1. CeLi2Au3 (P4/mmm): hybrid DFT (HSE06) density of states within about 0.2 eV of the Fermi energy 0.495 states/eV per atom
2. hexagonal InW3O9 (P6mm): hybrid DFT (HSE06) density of states within about 0.4 eV of the Fermi energy 0.099 states/eV per atom
3. trigonal Sn2CuNi8Pd (P3m1): MACE-MPA-0 (machine-learned potential) minimum optical phonon frequency ω_min at the Γ point (imaginary modes negative) 46.53 cm⁻¹
4. rock-salt CdTe (Fm-3m), +1.6% uniaxial strain along [001], other dimensions held: DFT (PBEsol) density of states within about 0.2 eV of the Fermi energy 0.466 states/eV per atom, Fermi velocity averaged over the Fermi surface 5.889 10⁵ m/s, strain energy 1.760 meV per atom, uniaxial stress (+ tensile, − compressive) 1.438 GPa
5. cubic potassium manganese trichloride (KMnCl3) (Pm-3m), at 4 GPa: hybrid DFT (HSE06) volume 23 Å³ per atom
6. tetragonal CuFe2ScZr2 (I4mm), +2.4% biaxial strain in the (110) plane: PET-OMAD-S (machine-learned potential) volume 16 Å³ per atom
7. monoclinic CdAsP (C2), at 0.5 GPa: DFT (r2SCAN) cell parameter a 7.382 Å, b-axis lattice constant 5.671 Å, length of lattice vector c 6.384 Å, crystallographic density Dx 5.681 g/cm3, average nearest-neighbor distance ⟨dNN⟩ 2.495 Å, smallest first-neighbour distance of cadmium 2.849 Å
8. Hf2Al (I4/mmm): DFT (PBEsol) (remark: without LO-TO splitting) highest phonon wavenumber at q = 0 (without LO–TO splitting) 270 cm⁻¹
9. monoclinic OsZr2Si2 (C2/m), on the lattice of Zr2FeSi2: HSE03 calculated energy gap 0.0 eV
10. TiNb3Co7Ag (R3m): DFT (PBEsol) E_form -0.1 eV per atom
11. tetragonal ZnSc2Sb4 (P-4m2), -0.8% biaxial strain in the (001) plane: DFT (PBEsol) (remark: doubtful: the k-mesh, or the interpolation on it, may be too coarse) density of states within about 0.2 eV of the Fermi energy 0.333 states/eV per atom
12. tetragonal ordered Sc0.8Al0.2N (I4/m): MACE-MPA-0 (machine-learned potential) volume 11 Å³ per atom